DFT results

| Formula | Space group | Theory | Result |
|---|---|---|---|
| Ru2Mg3Y2 | C2/m | DFT (r2SCAN) | enthalpy of formation -0.20 eV per atom |
| Zn8Au4Ag | Pmm2 | DFT (r2SCAN) | volume-normalised absorption cross-section of a small spherical particle in water over 400–700 nm 14 μm²/μm³; volume-normalised absorption cross-section of a small spherical particle in water over 700–1350 nm 2.6 μm²/μm³ |